First-principles data

According to r²SCAN, an O atom (bonded to 3 Ga; 2.58 Å from the defect) at an O vacancy holding two H (charge 0; as two H on metals; the missing O was bonded to 3 Ga; nearest metals Ga at 1.9 Å, Ga at 2.0 Å, Ga at 2.1 Å, Ga at 3.7 Å and Ga at 3.9 Å) in amorphous In-Ga oxide (In:Ga = 1:5) (remark: such values missed their lab check; a learned potential made the glass; the sign means little, as η is near 1) has a quadrupole coupling C_Q of ¹⁷O of 4.01 MHz and a field-gradient asymmetry η of 0.99.
At the ωB97M-V/C-PCM//B3LYP-D4 level, the aqueous cleavage of the Ge-Ge bond of GeH3-GeH3 (a cluster model of germanium) by OH⁻ with N(CH3)4⁺ (reactants plus 3 explicit H2O, preformed etchant complex conc. 1 M, direct non-adduct route) (remark: this method missed its lab check; a structure keeps a stray imaginary mode) shows a Gibbs energy of the second transition state relative to the separated reactants (H transfer, 25 °C) of 89.5 kJ/mol.
At the r²SCAN-D4/SMD//B3LYP-D4 level, the cleavage of the Si–Sn bond by aqueous F⁻ in the SiH2(OH)-SnH3 cluster model of SiGeSn (microsolvated by 3 extra waters, 1 mol/L etchant, associative route) (remark: this method missed its lab check; no saddle was found, so a constrained structure stands in for it; in ωB97M-V/SMD it lies below a neighboring minimum, so is no barrier from that side) shows a Gibbs energy of the second transition state relative to the separated reactants (Si-Sn breaks, 25 °C) of 26.6 kJ/mol.
According to optB86b-vdW, a 4-layer stack of GaSe in AbbA BccB AbbA BaaB stacking (sites lettered from the bottom, anions in capitals) (remark: not checked against measurements) has a lattice constant (fixed at the lone layer's) of 3.773 Å, an electrostatic potential step (vacuum above minus below) of -0.4 mV and an out-of-plane 2D polarization (positive upward) of -0.004 pC/m.
At the r²SCAN on r²SCAN+rVV10 geometries level, a surface O atom (bonded to 2 Hf, and to Ta of the adsorbate; 0.2 Å below the adsorbate-free surface's top heavy atom) beside the adsorbed product of the step O-H* + Ta(NMe2)5 → O-Ta(NMe2)4* + HNMe2 on OH-terminated m-HfO2(001) (7.6 bridging OH nm⁻²) (adsorbed at an areal density of 0.95/nm²) (remark: the product may have lower forms) shows a Bader charge of O (ground state) of -1.28 e and a Bader charge of O (with the core hole, counting its charge) of -0.79 e.
At the r²SCAN level, an ordered substitutional alloy with Pt occupying 1/16 of the Cu sites in copper (space group Fm-3m, no. 225) (Cu15Pt, no net charge, symmetry Im-3m, stretched along [110], other stresses zero) shows a transverse strain (perpendicular to the load and to [001], at 10% tensile strain) of 2.4 %.
According to HSE06 on r²SCAN geometries, an extra Au atom in amorphous Al2O3 (charge +1, Fermi level at mid-gap, mean over cells' lowest sites) (remark: not checked against measurements; a learned potential made the glass) has a solution energy (against a free Au atom) of -0.46 eV.
At the HISS level, the vacancy–Hf complex (V_Ga–Hf_Ga) in monoclinic gallium oxide (Ga sites: CN = 4 to O, d_avg = 1.84 Å, and CN = 4 to O, d_avg = 1.84 Å, M = 1 μB (q = -1), 0 μB (q = -2), metastable at q = -2) (remark: it has rearranged away from the named sites; one charge is never the lowest (negative U); the host also self-traps holes; such values missed their lab check) shows an emission width at 0 K (hole capture at charge -2) of 0.59 eV.
According to PBEsol, the band of the O-H stretch of OH bonded to Si (one mode per cell) at the reacting site before the step O-SiMe3* + AlMe2(OiPr) → O-AlMe(OiPr)* + SiMe4 (earlier: SiMe3(NMe2) binds at O-H and loses NMe2 as HNMe2) on hydroxylated (101) face of α-cristobalite SiO2 with 4.9 OH nm⁻² present as single silanols (in-plane cell area of 1.6 nm²) has a mean length of the stretching bonds of 0.975 Å.
According to PBEsol on r²SCAN geometries, interstitial Zr in Ta5N6 (space group P63/mcm) (remark: not checked against measurements; it pushes an atom of Ta off its site) has a solution energy (against bulk Zr) of -0.30 eV.
At the HSE06 level, a Mn interstitial in diamond-cubic germanium (at the measured lattice, charge +2, spin 5/2, about Td symmetry, nucleus: Ge with 4 Ge at 2.45 to 2.53 Å and 1 Mn at 2.88 Å, 2.88 Å from the atom with the most spin, mean of 6 alike) shows a net spin on the atom (in its Voronoi cell) of 0.027 electrons, a net s spin on the atom (in its PAW sphere) of 0.003 electrons, a net p spin on the atom (in its PAW sphere) of 0.011 electrons and a net d spin on the atom (in its PAW sphere) of 0.001 electrons.
At the PBEsol on r²SCAN geometries level, Pd on N's site in WN (space group Pm-3m) (rich limits set by the pure elements or spontaneous vacancies, ignoring other compounds) (remark: not checked against measurements) shows a solution energy (W-rich, Pd from bulk Pd) of 2.98 eV and a solution energy (N-rich, Pd from bulk Pd) of 4.08 eV.